When C₁₀H₈CdN₆S₂ [Cmce, orthorhombic] is calculated with r2SCAN+rVV10, the electrons per atom (filled shells, H 1s) is 0.6, the band centre from the valence band top (filled shells, H 1s) is -6.39 eV, the electrons per atom (filled shells, S 3p) is 4.3 and the band centre from the valence band top (filled shells, S 3p) is -1.68 eV.
We ran r²SCAN on Cs2URu3O12 [R-3m] and found that its electrons per atom (filled shells, Cs 5p) is 5.9, its band centre from the Fermi level (filled shells, Cs 5p) is -7.00 eV, its electrons per atom (filled shells, U 6d) is 1.7, its band centre from the Fermi level (filled shells, U 6d) is -3.92 eV, its electrons per atom (filled shells, U 5f) is 2.5 and its band centre from the Fermi level (filled shells, U 5f) is -2.43 eV.
When struvite-type KMgAsO₄·6H₂O is calculated with r2SCAN+rVV10, the electrons per atom (filled shells, As 4p) is 1.2, the band centre from the valence band top (filled shells, As 4p) is -3.61 eV, the electrons per atom (filled shells, O 2p) is 5.1 and the band centre from the valence band top (filled shells, O 2p) is -2.76 eV.
When Ti₅GeSb₂ [I4/mcm, tetragonal] is calculated with r²SCAN, the electrons per atom (filled shells, Sb 5s) is 1.5, the band centre from the Fermi level (filled shells, Sb 5s) is -10.51 eV, the electrons per atom (filled shells, Sb 5p) is 3.8 and the band centre from the Fermi level (filled shells, Sb 5p) is -3.90 eV.
We ran r²SCAN on La2MnGe3 [Pmm2] and found that its electrons per atom (filled shells, La 5d) is 2.2, its band centre from the Fermi level (filled shells, La 5d) is -2.29 eV, its electrons per atom (filled shells, La 4f) is 0.2, its band centre from the Fermi level (filled shells, La 4f) is -1.63 eV, its electrons per atom (filled shells, Mn 3d) is 5.5 and its band centre from the Fermi level (filled shells, Mn 3d) is -3.27 eV.
We ran r2SCAN+rVV10 on La₂LuSe₃ [P3̄m1, trigonal] and found that its electrons per atom (filled shells, Se 4p) is 4.5 and its band centre from the Fermi level (filled shells, Se 4p) is -4.81 eV.
When NaHgPO4 [Cmcm] is calculated with r²SCAN, the electrons per atom (filled shells, Hg 5d) is 9.8, the band centre from the valence band top (filled shells, Hg 5d) is -4.89 eV, the electrons per atom (filled shells, P 3p) is 1.1, the band centre from the valence band top (filled shells, P 3p) is -4.80 eV, the electrons per atom (filled shells, O 2p) is 5.1 and the band centre from the valence band top (filled shells, O 2p) is -2.60 eV.
When V₂FePt [P4/mmm, tetragonal] is calculated with r²SCAN, the electrons per atom (filled shells, V 3d) is 3.9, the band centre from the Fermi level (filled shells, V 3d) is -1.98 eV, the electrons per atom (filled shells, Fe 3d) is 6.8, the band centre from the Fermi level (filled shells, Fe 3d) is -2.31 eV, the electrons per atom (filled shells, Pt 5d) is 8.9 and the band centre from the Fermi level (filled shells, Pt 5d) is -4.29 eV.
We ran r2SCAN+rVV10 on Dy₆FeTe₂ [P6̄2m, hexagonal] and found that its electrons per atom (filled shells, Dy 5d) is 2.2, its band centre from the Fermi level (filled shells, Dy 5d) is -1.70 eV, its electrons per atom (filled shells, Fe 3d) is 6.7, its band centre from the Fermi level (filled shells, Fe 3d) is -2.40 eV, its electrons per atom (filled shells, Te 5s) is 1.6 and its band centre from the Fermi level (filled shells, Te 5s) is -12.64 eV.
We ran r²SCAN on Pr₆Fe₁₃Pb [I4/mcm, tetragonal] and found that its electrons per atom (filled shells, Pr 5d) is 2.3, its band centre from the Fermi level (filled shells, Pr 5d) is -1.45 eV, its electrons per atom (filled shells, Fe 3d) is 6.7, its band centre from the Fermi level (filled shells, Fe 3d) is -2.50 eV, its electrons per atom (filled shells, Pb 6s) is 1.5 and its band centre from the Fermi level (filled shells, Pb 6s) is -8.62 eV.
When Tl₄TeSe₄ [C2/m, monoclinic] is calculated with r2SCAN+rVV10, the electrons per atom (filled shells, Se 4p) is 4.5 and the band centre from the Fermi level (filled shells, Se 4p) is -2.57 eV.
We ran r2SCAN+rVV10 on NaSeO₂ [P2/c, monoclinic] and found that its electrons per atom (filled shells, Se 4p) is 2.6, its band centre from the valence band top (filled shells, Se 4p) is -4.81 eV, its electrons per atom (filled shells, O 2p) is 4.9 and its band centre from the valence band top (filled shells, O 2p) is -3.25 eV.
When Pt₉Ga₃B₄ [P6̄2c, hexagonal] is calculated with r²SCAN, the electrons per atom (filled shells, B 2p) is 2.5 and the band centre from the Fermi level (filled shells, B 2p) is -5.34 eV.
When Ca₂Cu₃ [Immm, orthorhombic] is calculated with r²SCAN, the electrons per atom (filled shells, Cu 3d) is 9.8 and the band centre from the Fermi level (filled shells, Cu 3d) is -3.10 eV.
We ran r2SCAN+rVV10 on C₁₀H₁₂CuN₆S₂ [P2₁/c, monoclinic] and found that its electrons per atom (filled shells, Cu 3d) is 9.2, its band centre from the valence band top (filled shells, Cu 3d) is -2.55 eV, its electrons per atom (filled shells, C 2p) is 2.7, its band centre from the valence band top (filled shells, C 2p) is -5.23 eV, its electrons per atom (filled shells, N 2p) is 3.5 and its band centre from the valence band top (filled shells, N 2p) is -4.74 eV.
We ran r²SCAN on La₂Ta₃Si₄ [P2₁/c, monoclinic] and found that its electrons per atom (filled shells, Si 3p) is 2.9 and its band centre from the Fermi level (filled shells, Si 3p) is -3.03 eV.
When K₃PrPm₂O₆ [C2/m, monoclinic] is calculated with r²SCAN, the electrons per atom (filled shells, O 2p) is 5.0 and the band centre from the valence band top (filled shells, O 2p) is -0.89 eV.
When Sc2Co3Ga9 [C2/c] is calculated with r²SCAN, the electrons per atom (filled shells, Sc 3d) is 2.0, the band centre from the Fermi level (filled shells, Sc 3d) is -2.14 eV, the electrons per atom (filled shells, Co 3d) is 8.0, the band centre from the Fermi level (filled shells, Co 3d) is -1.54 eV, the electrons per atom (filled shells, Ga 4s) is 1.0 and the band centre from the Fermi level (filled shells, Ga 4s) is -6.75 eV.
When YSnF₇ [P2₁, monoclinic] is calculated with r²SCAN, the electrons per atom (filled shells, F 2p) is 5.6 and the band centre from the valence band top (filled shells, F 2p) is -1.65 eV.
When Li4PbCrO6 [C2] is calculated with r²SCAN, the electrons per atom (filled shells, O 2p) is 5.1 and the band centre from the valence band top (filled shells, O 2p) is -2.71 eV.
When Zr₃Ti₃Ga₂Si [P6̄2m, hexagonal] is calculated with r²SCAN, the electrons per atom (filled shells, Zr 4d) is 3.1, the band centre from the Fermi level (filled shells, Zr 4d) is -1.29 eV, the electrons per atom (filled shells, Ti 3d) is 2.8, the band centre from the Fermi level (filled shells, Ti 3d) is -1.13 eV, the electrons per atom (filled shells, Ga 4s) is 1.2 and the band centre from the Fermi level (filled shells, Ga 4s) is -6.40 eV.
We ran r²SCAN on Cs₄Au₂Cl [Fdd2, orthorhombic] and found that its electrons per atom (filled shells, Cs 5p) is 6.0, its band centre from the Fermi level (filled shells, Cs 5p) is -10.78 eV, its electrons per atom (filled shells, Au 5d) is 10, its band centre from the Fermi level (filled shells, Au 5d) is -4.27 eV, its electrons per atom (filled shells, Cl 3p) is 5.8 and its band centre from the Fermi level (filled shells, Cl 3p) is -4.93 eV.
We ran r2SCAN+rVV10 on inverse perovskite Ba₃PbO and found that its electrons per atom (filled shells, O 2p) is 5.3 and its band centre from the Fermi level (filled shells, O 2p) is -3.90 eV.
We ran r²SCAN on AmTa4O11 [P6322] and found that its electrons per atom (filled shells, O 2p) is 4.9 and its band centre from the Fermi level (filled shells, O 2p) is -6.35 eV.
We ran r²SCAN on TaNbCAs [P-6m2] and found that its electrons per atom (filled shells, Ta 5d) is 3.9, its band centre from the Fermi level (filled shells, Ta 5d) is -4.16 eV, its electrons per atom (filled shells, Nb 4d) is 4.1, its band centre from the Fermi level (filled shells, Nb 4d) is -3.82 eV, its electrons per atom (filled shells, C 2p) is 3.3 and its band centre from the Fermi level (filled shells, C 2p) is -5.04 eV.
When Rb₂NaZn₂H₅C₄O₁₄ [P2₁/c, monoclinic] is calculated with r2SCAN+rVV10, the electrons per atom (filled shells, Rb 4p) is 6.0, the band centre from the valence band top (filled shells, Rb 4p) is -8.62 eV, the electrons per atom (filled shells, Zn 3d) is 10, the band centre from the valence band top (filled shells, Zn 3d) is -4.25 eV, the electrons per atom (filled shells, H 1s) is 0.4 and the band centre from the valence band top (filled shells, H 1s) is -7.55 eV.
When C₁₅H₁₈O₅S₂ [Cc, monoclinic] is calculated with r2SCAN+rVV10, the electrons per atom (filled shells, S 3p) is 1.7 and the band centre from the valence band top (filled shells, S 3p) is -6.56 eV.
When Nb4AuC2O [P-6m2] is calculated with r²SCAN, the electrons per atom (filled shells, Nb 4d) is 3.7, the band centre from the Fermi level (filled shells, Nb 4d) is -3.37 eV, the electrons per atom (filled shells, Au 5d) is 9.6, the band centre from the Fermi level (filled shells, Au 5d) is -4.62 eV, the electrons per atom (filled shells, C 2p) is 3.2 and the band centre from the Fermi level (filled shells, C 2p) is -4.96 eV.
When InSbS [Cm, monoclinic] is calculated with r2SCAN+rVV10, the electrons per atom (filled shells, In 5s) is 1.1, the band centre from the valence band top (filled shells, In 5s) is -5.79 eV, the electrons per atom (filled shells, In 5p) is 1.6, the electrons per atom (filled shells, Sb 5s) is 1.7, the band centre from the valence band top (filled shells, Sb 5s) is -8.84 eV and the electrons per atom (filled shells, Sb 5p) is 3.2.
When Y₂Zr₈O₁₉ [P4̄m2, tetragonal] is calculated with r²SCAN, the electrons per atom (filled shells, Y 4d) is 1.2, the band centre from the valence band top (filled shells, Y 4d) is -3.11 eV, the electrons per atom (filled shells, Zr 4d) is 1.7, the band centre from the valence band top (filled shells, Zr 4d) is -3.69 eV, the electrons per atom (filled shells, O 2p) is 4.9 and the band centre from the valence band top (filled shells, O 2p) is -2.62 eV.
We ran r2SCAN+rVV10 on ordered Cd₀.₅Zn₀.₅Te [I4̄2d, tetragonal] and found that its electrons per atom (filled shells, Cd 4d) is 10, its band centre from the valence band top (filled shells, Cd 4d) is -8.40 eV, its electrons per atom (filled shells, Zn 3d) is 10, its band centre from the valence band top (filled shells, Zn 3d) is -6.81 eV, its electrons per atom (filled shells, Te 5s) is 1.9 and its band centre from the valence band top (filled shells, Te 5s) is -11.00 eV.
We ran r²SCAN on Sc₂Mg₂Zn₁₅ [R3̄m, rhombohedral] and found that its electrons per atom (filled shells, Sc 3d) is 2.3, its band centre from the Fermi level (filled shells, Sc 3d) is -1.50 eV, its electrons per atom (filled shells, Zn 3d) is 10 and its band centre from the Fermi level (filled shells, Zn 3d) is -7.85 eV.